DFT-r2SCAN run on antipolar orthorhombic Pbca ZrO2 with cation fractions of 6.25% magnesium and 6.25% molybdenum, fully relaxed, single Zr28Mg2Mo2O64 SQS (remark: not checked against measurements) finished: minimum pseudocubic lattice parameter = 5.022 Å, intermediate pseudocubic lattice parameter = 5.085 Å, longest pseudocubic lattice parameter = 5.246 Å
r²SCAN+rVV10 run on antipolar orthorhombic Pbca Hf0.5Zr0.5O2 with cation fractions of 9.38% aluminum and 9.38% vanadium, fully relaxed, single Hf13Zr13Al3V3O64 SQS (remark: not checked against measurements) finished: minimum pseudocubic lattice parameter = 4.958 Å, intermediate pseudocubic lattice parameter = 5.053 Å, longest pseudocubic lattice parameter = 5.187 Å